First-principles data

## Br2 on an otherwise clean Rh(111) surface, coverage 1.01 per nm², reacted: split into 2 × Br (on Rh), 1 Br-Br bond opened
RPBE results
remark: the same calculation in r2SCAN+rVV10 missed its lab check
reactive adsorption energy from the gas (negative if exothermic): -3.31 eV

## gaseous TeH(SiH3), name: hydrido(silyl)tellurium
ωB97M-V//ωB97X-D3(BJ) results
remark: not checked against measurements
vertical ionisation energy (VIE): 8.69 eV
ionization energy (adiabatic): 8.49 eV
AEA: 0.06 eV
anion vertical electron detachment energy (VEDE): 1.38 eV